Au6Cr2O8BrCl (#99) by LDA => volume per atom 17.0 Å³/atom
MgCuZn2O4 (#156) by SevenNet-l3i5 (machine-learned potential) => volume per atom 12.2 Å³/atom